Simulation summary

When perovskite BaZrO3 with 2 Gd for Ba and 1 Ba vacancy in 8 formula units (lowest arrangement found, stress-free, space group Pmm2, pseudocubic axes a ≤ b ≤ c) is calculated with r²SCAN+rVV10 (remark: not checked against measurements; the cell is polar, so this may be a frozen ferroelectric's response; includes local shifts around the defects), the ionic polarization P<sub>ion</sub> (nominal charges) is 18.2 μC/cm².
We ran rev-vdW-DF2//r²SCAN+rVV10 on initially bare Si<sub>0.5</sub>Ge<sub>0.5</sub>(100)-p(2×2) with buckled dimers after adsorption of 6.5 Cl per nm² (1.23 nm² cell) (remark: one random arrangement of the alloy; r2SCAN+rVV10 missed its lab check on level shifts) and found that its ΔV<sub>vac</sub> relative to the unmodified surface, referenced to the bulk-like potential in the slab interior is 1.09 eV.
We ran RPBE//r²SCAN+rVV10 on initially bare Au(100), after adsorbing 5.9 I per nm² (1.34 nm² cell) (remark: r2SCAN+rVV10 missed its lab check on level shifts) and found that its surface work function is 5.04 eV and its ΔWF vs. unmodified surface is 0.19 eV.
When surface decomposition of AlH<sub>2</sub>F* to AlHF* + H* on the Al termination of Ni<sub>2</sub>Al<sub>3</sub>(10-11) is calculated with RPBE//rev-vdW-DF2, the intrinsic activation energy of the surface step, from the adsorbed reactant is 0.41 eV and the transition-state energy relative to the gas-phase reactant is -1.46 eV.
We ran HSE on the Ti-Sr pair (Ti<sub>Hf</sub>–Sr<sub>Hf</sub>) in HfO<sub>2</sub> [#29] (in its lowest form at each charge) (remark: the pair may not be bound; the supercell may bias an open shell's anisotropy; not checked against measurements) and found that its gradient of formation energy against tensile biaxial strain, (001) plane, charge -3, p-type limit (E<sub>F</sub> at VBM) is -251 meV/% and its strain coefficient of the formation energy for uniaxial stress along [100], tension positive, charge state q = -3, E<sub>F</sub> = VBM is -30 meV/%.
When the gas-phase reaction TiH(CH<sub>3</sub>)Cl<sub>2</sub> + H<sub>2</sub> → TiH<sub>2</sub>(CH<sub>3</sub>)Cl + HCl is calculated with ωB97X-D3(BJ), the reaction entropy change ΔS at 298 K and a pressure of 1 bar is 28.4 J/(mol K) and the vibrational zero-point term in Δ<sub>r</sub>H is 1.6 kJ mol⁻¹.
We ran HSE06 + transition-state theory with a kT/h prefactor on a Si dangling bond (backed by three C) near the interface of Al2O3 on 4H-SiC(0001) (0.9 Å into the 4H-SiC from interface 1, the Si face, (0001), of 4H-SiC against Al2O3, total charge -1, reaction: among the atoms of Si-H + H in a bond of the channel, a step that breaks C-H, Si-H, O-Al and Al-O and forms Si-C, Si-H, O-Al, Al-O, Al-H, Al-O, O-Al and Al-H) (remark: one path at one site in one model; a more direct path may be much lower; more than one step, with one saddle converged; not checked against measurements) and found that its base-10 logarithm of the zero-point-corrected forward rate in s⁻¹ at 125 °C is 2.3, its base-10 logarithm of the zero-point-corrected forward rate in s⁻¹ at 400 °C is 6.9, its log10 of the backward rate constant in s⁻¹, including ZPE correction, at 125 °C is -30.1 and its log10 of the backward rate constant in s⁻¹, including ZPE correction, at 400 °C is -12.3.
We ran r²SCAN on GB diffusion of B in the Σ5 (210)[001] symmetric tilt GB of fcc Rh (remark: this method missed its lab check) and found that its E<sub>segr</sub> vs the solute in its ground-state site in bulk Rh (<0 = bound) is -1.20 eV.
When Sr substituting for In in In<sub>3</sub>AlAs<sub>4</sub> [#215] (an ordered alloy) is calculated with DD-RSH-CAM (remark: a further charge may be stable; a lower state may be missing; this method missed its lab check), the highest stable charge state is 1 e and the minimum stable charge q<sub>min</sub> is -1 e.
When the reaction O-H* + O-Mn(C5H5)* → (O)2Mn* + CpH (later ligand exchange; following O-H* + MnCp2 → O-Mn(C5H5)* + CpH; the grafted Mn is bonded to one O and one OH of the surface) on amorphous SiO<sub>2</sub> with 4.1 OH/nm² (1.45 nm² cell) is calculated with HSE06-D3(BJ)//r²SCAN+rVV10 (remark: r2SCAN+rVV10 missed its lab check on barriers; one patch of a glass that a learned potential made), the barrier height is 0.69 eV, the backward barrier from the adsorbed products is 0.54 eV and the overall barrier height, largest energy difference between any state and a later, higher one, counting desorption is 1.37 eV.
We ran optB88-vdW on rev-vdW-DF2 geometries on an ordered monolayer of the carboxylic acid C9H18O2 (R-COOH → RCOO* + ½ H2, R = octyl) on bare WC(0001), ending in W (remark: not checked against measurements; a small difference, which magnifies errors; at one density or more, a carboxylate has bent over, and binds through its carbon too) and found that its energy change per molecule added on taking the packing density from 3.90 to 4.55 per nm² (negative if energy is released) is -3.2 eV and its energy change per molecule added on taking the packing density from 4.55 to 5.47 per nm² (negative if energy is released) is -3.9 eV.
We ran r²SCAN on an O atom (bonded to 2 Ga and 2 Zn; 3.37 Å from the defect) at an O vacancy (charge +2; the missing O was bonded to 1 Ga and 3 Zn; nearest metals Ga at 2.2 Å, Zn at 2.7 Å, Zn at 2.8 Å, Zn at 2.8 Å and Zn at 3.1 Å) in amorphous ternary oxide containing gallium and zinc in a mole ratio of 1 to 1 (remark: not checked against measurements; a learned potential made the glass; includes a lasting rearrangement of the glass; without the cell's charged background, about 0.2 eV higher per unit of positive charge; with the core hole its sign may differ) and found that its ΔE<sub>B</sub>(O 1s, initial state) with respect to the pristine-film O average is 0.56 eV and its O 1s binding energy shift in the initial-state approximation, relative to the same atom without the defect is 0.11 eV.
When Si on Hf's site next to a vacancy of Hf in HfSiO4 [I41/amd] (charge -4, C2 symmetry, local vibrational mode: the 2nd highest of 3 found about its light atoms, in a phonon gap) is calculated with HSE06 at r²SCAN's lattice (remark: its lab check passed, but had no case like this), the harmonic vibrational frequency is 760 cm-1.
When wurtzite GaN with In on 16.7% of the cation sites ((0001) film at -3% biaxial strain, one quasi-random Ga40In8N48 cell, uniform polarization reversal through the layered hexagonal structure) is calculated with r²SCAN+rVV10 (remark: not checked against measurements), the switching barrier E<sub>b</sub> is 666.6 meV per formula unit, the relative energy of the reversed state (initial state = 0, dopants not redistributed) is 0.3 meV per formula unit and the ½ΔP on switching, c-axis component is 142.1 μC/cm².
We ran r²SCAN+rVV10 on Hf<sub>0.5</sub>Zr<sub>0.5</sub>O<sub>2</sub>, tetragonal, S.G. P42/nmc, cation sites 3.12% Al and 3.12% P (stress-free, one quasi-random Hf15Zr15AlPO64 cell) (remark: the tetragonal cell is distorted, and is tetragonal only on average) and found that its Bader charge of Al (average) is 2.59 e, its Bader charge of Hf (average) is 2.74 e, its Bader charge of Zr (average) is 2.70 e, its Bader charge of P (average) is 3.87 e and its Bader charge of O (average) is -1.37 e.
We ran ωB97X-D3(BJ) on the reactant complex of the gas-phase protolysis TaF4I + HI → TaF3I2 + HF (singlet) and found that its Ta–F distance (bond broken in the reaction) is 1.88 Å, its Mayer bond order (MBO) of the Ta–F bond cleaved during the reaction is 1.03, its H–I distance (bond broken in the reaction) is 1.61 Å, its Mayer bond order (MBO) of the H–I bond cleaved during the reaction is 0.97, its d(Ta–I) for the bond formed by the reaction is 3.08 Å and its Ta–I Mayer BO (bond made in the reaction) is 0.26.